We ran HSE06 (partly with r²SCAN force constants) + T-matrix and Boltzmann transport on a Hf atom occupying an Al lattice site in sapphire (alumina) (1×10²⁰ cm⁻³ of defects in the +1 charge state, neglecting phonon-carrier scattering) (remark: the same calculation in r2SCAN missed its lab check on dopants that give free carriers; the defect's scattering is probably a little low) and found that its mode-averaged phonon-defect scattering rate at ν = 2 THz is 5.1 ns⁻¹, its mode-averaged phonon-defect scattering rate at ν = 3 THz is 130 ns⁻¹, its mode-averaged phonon-defect scattering rate at ν = 4 THz is 430 ns⁻¹, its mode-averaged phonon-defect scattering rate at ν = 6 THz is 93 ns⁻¹, its mode-averaged phonon-defect scattering rate at ν = 8 THz is 100 ns⁻¹ and its mode-averaged phonon-defect scattering rate at ν = 12 THz is 140 ns⁻¹.
We ran HISS + transition-state theory with a kT/h prefactor on an unsaturated Si bond (backing atoms Ge, Ge, O) in the vicinity of the boundary between HfO2/SiO2 and Si0.75Ge0.25(001) constrained to the Si in-plane lattice parameter (0.4 Å into the Si0.75Ge0.25 from interface 4, the lower (001) face of Si0.75Ge0.25 against SiO2, total charge 0, reaction: Si• + H2O → Si-OH + H) (remark: one path at one site in one model; the molecule starts bonded to another atom; the released atom ends up bonded, not free; more than one step, with one saddle converged; not checked against measurements) and found that its log₁₀ of the forward reaction rate (s⁻¹) including zero-point energy at 125 °C is -9.1 and its log₁₀ of the forward reaction rate (s⁻¹) including zero-point energy at 400 °C is 0.1.
We ran r²SCAN-D4//ωB97X-D3(BJ) on the reactant-complex minimum on the gas-phase potential energy surface for the protolysis TiF4 + (CH3)2NNH2 → Ti(CH3N(CH3)NH)F3 + HF (multiplicity: singlet) (remark: not checked against measurements) and found that its ΔH_298 with respect to the isolated reactants is -88.5 kJ mol⁻¹.
We ran RPBE//rev-vdW-DF2 on the Al(CH3)Br adsorbate on W(110) (remark: the same calculation in rev-vdW-DF2 missed its lab check; a bond is so stretched that an adsorbate may be little more than its pieces; some starts fell apart, so it may be short-lived) and found that its E_form using solid Al and HBr, CH4 and H2 gases as references is -1.84 eV.
We ran RPBE on Co segregated at the Σ5 (310)[001] symmetric tilt grain boundary in fcc Cu (one solute per 0.81 nm² of boundary area) (remark: only its sign in r2SCAN was checked against measurements) and found that its Rice-Wang embrittlement energy per solute atom, signed negative for embrittlers and positive for cohesion enhancers, solute not redistributed after cleavage is 0.23 eV.
We ran transition-state theory on HSE06-D3(BJ)//r²SCAN+rVV10 on the reaction O-H* + Ru(acac)3 → O-Ru(acac)2* + Hacac (Ru(acac)3 = tris(acetylacetonato)ruthenium) at a full inhibitor layer of bis(dimethylamino)dimethylsilane (bound by SiMe2(NMe2)2 + H* → SiC4H12N* + C2H7N; 0.7 per nm²) on SiOCH model surface of methylated a-SiO2 (2.8 Si-CH3/nm², 1.4 OH/nm²) (1.45 nm² supercell, gas pressure 10 Pa) (remark: not checked against measurements; crowded by its periodic images; one patch of a glass that a learned potential made; the slab may have a lower form; with estimated vibrations) and found that its Arrhenius activation energy at 250 °C, relative to the adsorbed state is 2.67 eV and its log10 of the surface reaction rate constant relative to the adsorbed state, k in s⁻¹, T = 250 °C is -15.3.
When arsenic replacing ruthenium at the intrinsic stacking fault on the (111) plane in cubic ruthenium (Fm-3m) is calculated with r²SCAN (VASP) (remark: this method missed its lab check; the reference site may not be converged), the change in fault energy per 1% of sites, estimated for a dilute random solid solution is 32.1 mJ/m².
We ran rev-vdW-DF2 on atomic N adsorbed on Si-terminated NbSi2(10-12) (remark: the surface itself rearranges) and found that its d(N_ads–Si_surf), shortest is 1.75 angstrom and its d(N_ads–Nb_surf), shortest is 1.99 angstrom.
We ran LC-ωPBE-D3(BJ)/SMD//B3LYP-D4 on the aqueous cleavage of the B-O bond of B(OH)2-OPO(OH)2 (a cluster model of borophosphosilicate glass) by HF2⁻ (extra explicit waters: 3, etchant: 1 M, mechanism: associative) (remark: this method missed its lab check) and found that its ΔG(separated reactants → reactant complex) at 25 °C is -27.4 kJ mol⁻¹, its ΔG‡(TS1) vs. separated reactants (B–F formation + H transfer, 25 °C) is 7.4 kJ mol⁻¹, its relative Gibbs energy of the intermediate adduct (25 °C, separated reactants taken as zero) is -28.0 kJ mol⁻¹, its ΔG of TS2 vs. separated reactants (B–O cleavage, 25 °C) is -6.4 kJ mol⁻¹ and its ΔG of the product complex vs. separated reactants (25 °C) is -32.6 kJ mol⁻¹.
We ran PBEsol ΔSCF on r²SCAN geometries on a W atom (bonded to 1 H at 1.97 Å, 2 O at 2.00 to 2.60 Å and 6 W at 2.68 to 3.29 Å; bonded to the added H; in the electrode's outer plane that the polarization points towards) at H on O's site (1.1 Å outside the electrode's outer plane that the polarization points towards) in a stack of o-phase Hf0.5Zr0.5O2 with W(001) top and bottom electrodes and 6.0 added O per nm² (remark: atoms' shifts narrowly missed their lab check; one small model of the interface; the stack has a lower, rebuilt form; includes a wider rearrangement of the stack) and found that its defect-induced shift in the W 4f binding energy of the same atom is 0.03 eV, its W 4f initial-state shift referenced to the same atom without the defect is 0.01 eV and its final-state (screening) contribution to the W 4f binding energy shift relative to the same atom in the defect-free structure is 0.02 eV.
When the reaction H2Se(g) → SeH* + H* (dissociative adsorption) at two bonded surface atoms (bare Ge and bare Ge) on hydrogen-passivated germanium (110) surface outside the reaction site (1.36 nm² supercell) is calculated with rev-vdW-DF2//r²SCAN+rVV10 (remark: r2SCAN+rVV10 missed its lab check on barriers), the forward reaction barrier from the adsorbed state is 0.29 eV, the transition state energy with respect to the isolated reactants is -0.34 eV and the reverse barrier is 1.30 eV.
When the splitting of the adsorbed aluminum acetylacetonate complex Al(acac)Cl2 into surface-bound Al(acac)Cl and Cl species on RhAl(110) terminated by a mixed Al–Rh plane (acac: acetylacetonate) is calculated with harmonic transition-state theory on RPBE//rev-vdW-DF2, the common logarithm of the rate constant of the back reaction in s⁻¹ per site, at 300 °C and unit coverages is 6.1 and the log10 of the reactive sticking coefficient at 300 °C is -17.6.
When the band of the Si-H stretch of SiH bonded to three Si (one mode per cell) at the reacting site after the step SiH4(g) → SiH3* + H* (at two bonded surface atoms (bare Si and bare Si)) on H/Si(110) (H-capped everywhere but the reacting site) (1.3 nm² surface cell) is calculated with DFT-PBEsol (remark: not checked against measurements; the product may have lower forms; rough, from few k-points), the IR intensity per cell summed over both in-plane directions is 56 km/mol.
We ran ωB97X-D3(BJ) on gaseous Co(CO)3(NO)⁻ (doublet, anion of: tricarbonyl(nitrosyl)cobalt) and found that its min. Co-C distance (centre to ligand) is 1.764 angstrom, its longest Co–C distance from the central atom to a ligand is 1.784 angstrom, its Co–N separation is 1.810 angstrom, its minimum bond angle θ(C–Co–C) is 102 deg, its largest carbon–cobalt–carbon bond angle is 112 deg and its narrowest C–Co–N angle is 110 deg.
When a silicon vacancy near the interface between SiO2 and Si0.75Ge0.25(110) strained to the Si lattice (4.5 Å into the Si0.75Ge0.25 from interface 2, at a site bonded to 1 Ge + 3 Si, Fermi level at the VBM of Si0.75Ge0.25, against Si) is calculated with DFT-r2SCAN (remark: one site in one model; a broken-symmetry spin state; not checked against measurements), the defect formation energy in charge state 0 is 3.44 eV.
We ran r²SCAN-D4//ωB97X-D3(BJ) on the unimolecular decomposition of SiH2ClBr(g) to SiHClBr(g) and H(g) (remark: not checked against measurements) and found that its energy required to break the bond at T = 0 K is 3.63 eV.
We ran r²SCAN-D4//ωB97X-D3(BJ) on the gas-phase dissociative ionization e⁻ + Si(OMe)3(OEt) → Si(OMe)3⁺ + OEt + 2 e⁻ (remark: not checked against measurements; a structure keeps a stray imaginary mode) and found that its thermodynamic threshold (T = 0 K) is 11.16 eV.
We ran DFT-r2SCAN on interstitial Cl in amorphous In-Ga-Zn oxide (In:Ga:Zn = 3:2:1) (Fermi level at the conduction band minimum, against ½Cl2) (remark: a learned potential made the glass; not checked against measurements) and found that its σ of the defect formation energy E^f over all sampled sites for q = -1 is 0.41 eV.
When the gas-phase dissociative electron attachment e⁻ + Ga(NEtMe)2 → Ga(NEtMe) + NEtMe⁻ is calculated with ωB97M-V//ωB97X-D3(BJ) (remark: not checked against measurements), the thermodynamic threshold (T = 0 K) is 0.37 eV.
We ran DFT-r2SCAN on a Zn atom (bonded to 4 O; 3.97 Å from the defect) at interstitial H (charge -1; as a hydroxyl; nearest metals Zn at 2.5 Å, Ga at 2.8 Å, In at 2.9 Å, Zn at 3.0 Å and Ga at 3.1 Å) in amorphous InGaZnO4 quenched at 270 K/ps (remark: such values missed their lab check; a learned potential made the glass; metals trap two of the electrons, and in HSE06 such forms are almost never as stable as charge +1; includes a lasting rearrangement of the glass) and found that its ⁶⁷Zn quadrupolar coupling constant C_Q is 20.4 MHz and its electric field gradient asymmetry parameter is 0.61.
We ran r²SCAN+rVV10//rev-vdW-DF2 on the reaction Rh(C2H4)2(Cp)* → Rh(cyclo[CCHCHCHCH])(C2H4)2* + H* on Rh(111) precovered with 5.7 NH per nm² (1.57 nm² cell) (remark: the same calculation in rev-vdW-DF2 missed its lab check on clean surfaces' barriers; the slab's lower magnetic state isn't used; it binds differently on the clean surface) and found that its ETS(covered) − ETS(clean), both relative to the gas phase is 0.81 eV.
We ran r²SCAN+rVV10 on NH2 adsorbed on an amorphous HfO2 surface carrying 6.7 F per nm² (molecular adsorbate, areal density 0.84 nm⁻²) (remark: one small patch, and a learned potential made the glass; the surface is metastable, as it has a lower form; a bond of the surface opens) and found that its length of the shortest adsorbate-to-surface N-Hf bond is 2.31 angstrom and its largest change in nitrogen-hydrogen bond length on adsorption is -0.006 angstrom.
When the reaction N-H* + SiH3(NSi2H6) → N-SiH3* + disilazane (first ligand exchange) on β-Si3N4(0001) with 6.0 NH2 and 6.0 NH per nm² (1.50 nm² cell) is calculated with transition-state theory on rev-vdW-DF2//r²SCAN+rVV10 (remark: r2SCAN+rVV10 missed its lab check on barriers; a higher saddle may lie on the way; a lower path may exist), the log₁₀ of the first-order rate constant for reaction from the adsorbed state, in s⁻¹, at 300 °C is 3.5 and the log₁₀ of the first-order rate constant for reaction from the adsorbed state, in s⁻¹, at 400 °C is 4.7.
We ran DD-RSH-CAM on Ti in an interstitial position in B3 aluminum arsenide (remark: a lower state may be missing; less sure for a partly filled d or f shell; this method missed its lab check) and found that its (2+/1+) thermodynamic transition level above the valence band edge is 0.93 eV and its (2+/1+) thermodynamic transition level below the conduction band edge is 1.30 eV.
When *BH2F → *BHF + *H over Mo(111) is calculated with harmonic transition-state theory on rev-vdW-DF2 (remark: this method missed its lab check on barriers), the base-10 logarithm of the forward reaction rate constant in s⁻¹ at 200 °C is 11.5, the base-10 logarithm of the forward reaction rate constant in s⁻¹ at 300 °C is 11.8, the base-10 logarithm of the forward reaction rate constant in s⁻¹ at 400 °C is 12.1, the common logarithm of the rate constant of the back reaction in s⁻¹ per site, at 300 °C and unit coverages is 9.3 and the log10 of the reactive sticking coefficient at 300 °C is 0.0.
When a freestanding ZrO2 membrane with (111) faces and 5 cation layers, derived from the polar oIII polymorph (Pca2_1) (bulk P along [001], H2O surface density of 1 per 46 Å² on each of the two faces) is calculated with r²SCAN+rVV10 (remark: not checked against measurements; it may have no barrier to the lower form; only metastable), the mean bond distance of OH with 1 neighboring cation at the surface with positive polarization charge is 2.04 angstrom, the average QTAIM charge of OH with 1 cation neighbor at the surface with positive polarization charge is -0.67 e, the mean bond distance to the cations for 2-coordinate OH on the positively polarised face is 2.18 angstrom and the ⟨q_Bader⟩ for OH coordinated by 2 cations on the positive polar face is -0.70 e.
We ran PBE0-D3(BJ)/SMD//B3LYP-D4 on the aqueous cleavage of the Si-O bond of Si(CH3)3-OSiH3 (a cluster model of a low-k organosilicate) by HF with H3O⁺ (3 further explicit waters, etchant at 1 mol/L, its parts already together, direct path with no adduct) (remark: this method missed its lab check; the change with temperature is unreliable) and found that its log10 of the per-bond transition state theory rate in s⁻¹ at 80 °C with 1 M preformed etchant complex is -1.4.
We ran DFT-r2SCAN on a Zn atom (bonded to 4 O; 3.59 Å from the defect) at an O vacancy holding one H (charge +1; as H on metal; the missing O was bonded to 4 Zn; nearest metals Zn at 2.1 Å, Zn at 2.3 Å, Zn at 2.4 Å, Zn at 2.6 Å and Zn at 3.3 Å) in amorphous In-Ga-Zn oxide (In:Ga:Zn = 1:1:4) (remark: not checked against measurements; a learned potential made the glass; includes a lasting rearrangement of the glass; without the cell's charged background, about 0.2 eV higher per unit of positive charge; with the core hole its sign may differ) and found that its initial-state Zn 1s core-level binding energy shift relative to the Zn average in the defect-free film is 0.33 eV and its initial-state zinc 1s core-electron binding energy minus that of the same atom without the defect is 0.41 eV.
We ran r²SCAN ΔSCF on r²SCAN+rVV10 geometries on a surface Ir atom (bonded to H and 9 Ir, and to Si of the adsorbate; 0.1 Å above the adsorbate-free surface's top heavy atom; one of 3 alike) beside reacted SiH3(NiPr2) (split into C6H14NSi (on Ir) and 3 × H (on Ir)) on bare (111)-oriented iridium surface (θ = 0.98 nm⁻²) (remark: its lab check passed, but had no case like this; other products may be lower) and found that its Fermi-referenced Ir 4f7/2 XPS binding energy calibrated to a single measured peak is 60.50 eV, its Ir 4f7/2 core-level shift with respect to the substrate line is -0.31 eV, its Ir 4f7/2 core-level shift excluding final-state screening, relative to the same line of the substrate is -0.48 eV and its final-state contribution to the Ir 4f7/2 core-level shift relative to the substrate peak is 0.17 eV.
We ran DFT (LDA) on Pca2₁ HfO2 with 6.25% Sn on the cation sites (biaxially strained (+2%) (111) film, one Hf30Sn2O64 special quasi-random supercell, monodomain state, direction 1 the long axis and direction 3 the polar axis, with P measured from fluorite) (remark: not checked against measurements) and found that its elastic stiffness constant C11 is 317 GPa, its elastic stiffness constant C22 is 390 GPa, its elastic stiffness constant C33 is 383 GPa, its elastic stiffness constant C23 is 119 GPa, its elastic stiffness constant C13 is 83 GPa and its elastic stiffness constant C12 is 117 GPa.
When antipolar orthorhombic (Pbca) Hf0.5Zr0.5O2 with Ca on 3.12% of the cation sites and compensating vacancies on 1.56% of the O sites (clamped to the polar phase's (111) plane at 0% biaxial strain, in its own lowest orientation, one quasi-random Zr16Hf15CaO63 cell) is calculated with DFT-PBEsol (remark: not checked against measurements), the ΔE relative to the polar Pca2_1 film is -11.1 meV per formula unit.
We ran ωB97M-V//ωB97X-D3(BJ) on the gas-phase dissociative ionization e⁻ + SnH2(PMe3) → SnH(PMe3) + H⁺ + 2 e⁻ (remark: not checked against measurements) and found that its thermodynamic threshold (T = 0 K) is 16.17 eV.